* tungsten replacing one host atom in the outermost plane of the ruthenium (10-10) surface: RPBE on rescaled rev-vdW-DF2 geometries (remark: the same calculation in rev-vdW-DF2 missed its lab check on pure metals) substitution energy (W taken from solid W, Ru returned to solid Ru) -0.04 eV, segregation energy (from the like site 4.6 Å deep, negative if this site is favored) 0.20 eV
* AlN with 8.33% cation-site Lu doping in the layered-hexagonal (h-BN-type) phase, layers held planar, on a wurtzite-phase (0001) template at +2% epitaxial strain, single quasirandom Al44Lu4N48 supercell: LDA (remark: not checked against measurements) lattice constant a 3.202 Å, lattice constant c 4.322 Å
* gaseous SH, name: sulfanyl radical: binary-encounter-Bethe (BEB) theory on Hartree-Fock orbitals with an ωB97M-V threshold (remark: not checked against measurements) total electron-impact ionization cross section at 100 eV 3.77 Å², total electron-impact ionization cross section at 200 eV 2.81 Å², total electron-impact ionization cross section at 500 eV 1.57 Å², total electron-impact ionization cross section at 1000 eV 0.929 Å²
* amorphous In2O3, O atom (bonded to 3 In; 3.84 Å from the defect) at interstitial H (charge -1; as H on metal; nearest metals In at 2.0 Å, In at 2.0 Å, In at 2.6 Å, In at 2.8 Å and In at 3.4 Å): HSE06 on r2SCAN geometries (remark: such values missed their lab check; a learned potential made the glass; usually not the lowest form at this charge) quadrupole coupling C_Q of ¹⁷O 5.15 MHz
* normal near-interface Si-Si bond with F introduced at the site in model 3 of the SiO2/Si(001) stack, distance from interface 1 into the Si: 1.6 Å: HISS (remark: one site in one model; the passivant doesn't stay bonded at the defect; the defect moves or rebonds away from this site; not checked against measurements) binding energy (positive if bound) relative to a free F atom (charge +1 before and after) 5.63 eV, binding energy (positive if bound) relative to a free F atom (charge 0 before and after) 4.47 eV, binding energy (positive if bound) relative to a free F atom (Fermi level at the VBM of Si) 4.75 eV, binding energy (positive if bound) relative to a free F atom (Fermi level at mid-gap of Si) 4.47 eV, binding energy (positive if bound) relative to a free F atom (Fermi level at the CBM of Si) 4.47 eV
* gaseous AlMe2Cl(NCMe), NCMe: acetonitrile: PBE0-D3(BJ) dipole moment 8.70 D, HOMO energy -6.85 eV, calculated HOMO-LUMO gap 5.90 eV, zero-point energy 314.6 kJ/mol, standard entropy at 298 K 448 J/(mol K), harmonic wavenumber of the strongest infrared band 694 cm-1
* trivalent silicon defect bonded to three Si atoms near the interface of Al2O3/SiO2 on Si(001), depth 0.7 Å in the Si, lower (001) face against SiO2, interface 4: HISS (remark: one site in one model; the same calculation in HSE06 failed its lab check) transition level above valence band of Si (+1/0) 0.08 eV, transition level above valence band of Si (0/-1) 1.22 eV
* α-cristobalite SiO2(101) slab with single (Q3) silanols at a coverage of 4.9 nm⁻², C atom (in C8H21HfO4; bonded to 3 H and C; C-C 1.51 Å; one of 2 alike) of reacted Hf(OEt)4 (turned into C8H21HfO4 (with H from the slab, on O)), surface coverage 0.61 nm⁻²: r2SCAN ΔSCF on r2SCAN+rVV10 geometries (remark: its lab check passed, but had no case like this; other products may be lower) core-level C 1s binding energy (from the vacuum level of the adsorbate-free surface, calibrated to one measured line) 290.41 eV
* clean surface of InGaZnO4 in the amorphous phase, surface Ga atom (bonded to 3 O, and to N of the adsorbate; 1.0 Å below the adsorbate-free surface's top heavy atom) beside reacted Ta(NMe2)5 (split into C8H24N4Ta (on Ga and O) and C2H6N (on Ga)), surface coverage 0.86 nm⁻²: r2SCAN ΔSCF on r2SCAN+rVV10 geometries (remark: its lab check passed, but had no case like this; one small patch, and a learned potential made the glass; its calibration, in a metal, may not carry over; other products may be lower) core-level Ga 2p3/2 binding energy (from the vacuum level of the adsorbate-free surface, calibrated to one measured line) 1123.36 eV
* H_i in a-Ga-Zn-O (Ga:Zn = 1:2), H attached to Zn (1.61 Å) and a second Zn (1.68 Å), 2.59 Å from the closest O, charge state q = -1: r2SCAN (remark: a learned potential made the glass; this method's wavenumbers just missed their lab check) highest harmonic wavenumber of H 1660 cm-1, Bader charge of H -0.40 e
* gas-phase reaction iPr-dad → CH3CH(CH3)NCHCHNCHCH3 + CH3, iPr-dad: 1,4-diisopropyl-1,4-diazabutadiene: RPBE//PBE0-D3(BJ) reaction enthalpy at 298 K 237.7 kJ/mol
* amorphous In-Ga-Zn-O (In:Ga:Zn = 1:4:1), In atom (neighbours O at 2.04, 2.08, 2.15, 2.19 and 2.38 Å; nearest metal Ga at 3.11 Å; 4.35 Å from the defect) at an O vacancy (charge +1; the missing O was bonded to 1 In and 2 Ga; nearest metals Ga at 1.8 Å, Ga at 1.9 Å, In at 2.2 Å, Ga at 3.0 Å and Ga at 3.2 Å): LAK on r2SCAN geometries (remark: a learned potential made the glass; this form is never the stable one in HSE06) net s spin on the atom (in its PAW sphere) 0.002 electrons, net p spin on the atom (in its PAW sphere) 0.000 electrons, net d spin on the atom (in its PAW sphere) 0.000 electrons
* polar orthorhombic (Pca21) HfO2 with Y on 6.25% of the cation sites, Gd on 6.25% of the cation sites and compensating vacancies on 3.12% of the O sites, stress-free, one quasi-random Hf28Y2Gd2O62 cell: HSE06 (remark: not checked against measurements) lattice constant a 5.267 Å, lattice constant b 5.076 Å, lattice constant c 5.129 Å
* β-phase Ga2O3 (C2/m) at a doping level of 1.6×10²¹ cm⁻³ (Zr substituting for 4.17% of the Ga atoms), dopants: neutral and periodic, site neighbors: 6 O, lattice: undoped r2SCAN, site symmetry: m, SOC: off: HSE06 on r2SCAN geometries (remark: not checked against measurements) shift of the valence band edge on doping (aligned at the host's cores) -0.068 eV, spectral weight kept by the valence band edge 94 %, share of the valence band edge on Zr 0.0 %, shift of the conduction band edge on doping (aligned at the host's cores) -0.091 eV, spectral weight kept by the conduction band edge 96 %, share of the conduction band edge on Zr 0.9 %
* hydrogenated a-SiCN containing 39 atom % H (Si36N22C28H54 supercell), reaction Si-N + HCl → Si-Cl + H-N of one molecule with one Si-N bond, at one 1.77 Å bond picked for a low transition state, with the attacked Si bonded to 2 N and 2 C, and the leaving N to 1 H and 2 Si at angles of 116° and 118° to the bond, before the molecule comes: r2SCAN+rVV10 (remark: the glass is a bond-switching model) Bader charge of the attacked Si 2.87 e, Bader charge of the leaving N -1.93 e
* NiSi2 (Fm-3m), suspended (111)-oriented film, 1.86 nm in thickness,, 18 atomic layers thick, terminated on each side by Si 0.78 Å above the next Ni plane before relaxation, current in the [1-21] direction at 300 K: RPBE on rescaled r2SCAN geometries (remark: not checked against measurements) ballistic conductance per width 13.2 G₀/nm, ballistic conductance per cross-sectional area 0.541 ×10¹⁵ S/m², ratio to the bulk's ballistic conductance per area 0.872, ratio to the bulk's conductivity (at the same constant relaxation time) 0.649
* α-Al2O3 (R-3c), Ag on Al's site, in its lowest form at each charge: HSE06 (remark: the supercell may bias an open shell's anisotropy; not checked against measurements) slope of the formation energy with tensile biaxial strain in the (001) plane (charge -1, Fermi level at the valence band top) -407 meV/%, slope of the formation energy with tensile strain under uniaxial stress along [100] (charge -1, Fermi level at the valence band top, minimum over orientations) -172 meV/%, slope of the formation energy with tensile strain under uniaxial stress along [100] (charge -1, Fermi level at the valence band top, maximum over orientations) -117 meV/%
* reaction HfO(OH)2(g) + e⁻ → Hf(OH)2⁺(g) + O(g) + 2e⁻: CCSD(T)//ωB97X-D3(BJ) (remark: not checked against measurements) thermochemical threshold energy at 0 K 13.53 eV
* amorphous oxide of In and Zn in the atomic ratio 1:5, Zn atom (bonded to 4 O at 1.91 to 2.03 Å), defect-free, melt-quenched sample 1: LAK on r2SCAN geometries (remark: such values missed their lab check; a learned potential made the glass) quadrupole coupling C_Q of ⁶⁷Zn 22.9 MHz
* MoOCl3 adsorbed on the Mo (110) facet: rev-vdW-DF2 (remark: some starts fell apart, so it may be short-lived) zero-point energy change on adsorption 0.01 eV, net Bader charge on the adsorbate -2.12 e, work function change on adsorption (one adsorbate per 1.12 nm²) -0.34 eV, highest harmonic wavenumber of the adsorbate 448 cm-1
* Ni in place of one Rh atom 2.2 Å below the stepped Rh(211) surface: RPBE on rescaled rev-vdW-DF2 geometries (remark: the same calculation in rev-vdW-DF2 missed its lab check on pure metals) substitution energy (Ni taken from ferromagnetic solid Ni, Rh returned to solid Rh) 0.05 eV, segregation energy (from the like site 4.5 Å deep, negative if this site is favored) -0.14 eV
* a shorted capacitor of polar (Pca21) ZrO2 (001) between W-ended WN(0001) electrodes, 8 cation planes thick, NiAs-type WN strained to fit the film, abrupt single-domain model, polarization counted from cubic fluorite, planes counted from the interface that the polarization points away from: r2SCAN+rVV10 (remark: not checked against measurements; the electrode is strained by up to 6.8%) mean cation Bader charge in cation plane 1 2.50 e, mean cation Bader charge in cation plane 2 2.67 e, mean cation Bader charge in cation plane 3 2.68 e, mean cation Bader charge in cation plane 4 2.68 e, mean cation Bader charge in cation plane 5 2.68 e, mean cation Bader charge in cation plane 6 2.68 e
* NiSi (Pnma), suspended (010)-oriented film, 0.5 nm in thickness,, 3 atomic layers thick, [001] transport direction, T = 300 K: RPBE on rescaled r2SCAN geometries (remark: not checked against measurements) ballistic conductance per width 4.59 G₀/nm, ballistic conductance per cross-sectional area 0.699 ×10¹⁵ S/m², ratio to the bulk's ballistic conductance per area 1.43, ratio to the bulk's conductivity (at the same constant relaxation time) 1.10
* vitreous Si4O5N2, one HF molecule: transition-state theory on PBE0-D3(BJ) on r2SCAN+rVV10 geometries (remark: not checked against measurements; a learned potential made the glass; for the intact gas, which may also react with the glass; uncertain by an order of magnitude or more; a real film may be far more permeable; in some cells the gas reacts beyond the saddle, or one of the path's saddles is unconfirmed, so the barrier may be too low, or the top is approximate, as no saddle converged) log10 of the permeability in mol/(m s Pa) (dilute gas, 200 °C, median over 5 cells) -22.0, log10 of the permeability in mol/(m s Pa) (dilute gas, 400 °C, median over 5 cells) -19.9, log10 of the permeability in mol/(m s Pa) (dilute gas, 900 °C, median over 5 cells) -17.7